Computed values

When Li<sub>2</sub>InGaO<sub>4</sub> (C2/m, no. 12) is calculated with DFT-PBEsol (remark: doubtful), the hole mass (harmonic mean over directions) is 1.251 m_e.

We ran DFT-PBE on Tl2ZnSiS4 (C2/m) (on the lattice of Tl2ZnTiS4) and found that its hole mass (harmonic mean over directions) is 0.622 m_e.

When ZrP<sub>2</sub>S<sub>6</sub> (Fdd2, no. 43) (+1.2% biaxial strain in the (100) plane) is calculated with DFT-PBEsol, the hole mass (harmonic mean over directions) is 1.514 m_e, the energy relative to the unstrained cell is 0.817 meV/atom and the mean in-plane stress, positive in tension is 0.448 GPa.

We ran DFT-PBE on MgGeNP (P3m1, no. 156) and found that its hole mass (harmonic mean over directions) is 0.328 m_e.

We ran DFT-PBEsol on GeSi<sub>2</sub> (I-4m2, no. 119) and found that its hole mass (harmonic mean over directions) is 0.175 m_e.

When In<sub>2</sub>GaAlO<sub>6</sub> (Cm, no. 8) is calculated with DFT-PBE (remark: doubtful), the hole mass (harmonic mean over directions) is 3.663 m_e.

When LaYScAlO<sub>6</sub> (R3, no. 146) (+2.4% biaxial strain in the (10-10) plane, other dimensions held) is calculated with DFT-PBE (remark: doubtful), the hole mass (harmonic mean over directions) is 1.817 m_e.

When MgZn4S5 (R3m) (at 8 GPa) is calculated with DFT (LDA), the hole mass (harmonic mean over directions) is 0.439 m_e.

We ran WC on HfSiC<sub>2</sub> (P3m1, no. 156) (+1.5% biaxial strain in the (0001) plane) (remark: doubtful) and found that its hole mass (harmonic mean over directions) is 2.015 m_e.

When CaCdHg<sub>6</sub>S<sub>8</sub> (P-42m, no. 111) (at 4 GPa) is calculated with GLLB-SC, the hole mass (harmonic mean over directions) is 0.293 m_e.

We ran RPBE on SnSiO<sub>4</sub> (F-43m, no. 216) (remark: doubtful) and found that its hole mass (harmonic mean over directions) is 2.592 m_e.

We ran LAK on β-tridymite SiO<sub>2</sub> (P6<sub>3</sub>/mmc, no. 194) (+2.4% uniaxial strain along [11-20], other dimensions held) (remark: doubtful) and found that its hole mass (harmonic mean over directions) is 1.519 m_e.

We ran DFT-PBEsol on HfZr3Se8 (P-43m) (remark: doubtful) and found that its hole mass (harmonic mean over directions) is 0.325 m_e.

We ran rev-vdW-DF2 on In<sub>2</sub>B<sub>2</sub>N<sub>3</sub>P (Pmm2, no. 25) (at 2 GPa) (remark: doubtful) and found that its hole mass (harmonic mean over directions) is 0.414 m_e.

When Rb<sub>4</sub>Br<sub>3</sub>Cl (Im-3m, no. 229) is calculated with r2SCAN+D4, the hole mass (harmonic mean over directions) is 1.169 m_e, the shear modulus (Hill average) is 11.06 GPa, the Young's modulus (Hill average) is 27.70 GPa, the elastic constant C11 is 40.05 GPa and the elastic constant C12 is 7.86 GPa.

When SnPtS<sub>4</sub> (P2/m, no. 10) is calculated with DFT (LDA), the hole mass (harmonic mean over directions) is 0.467 m_e.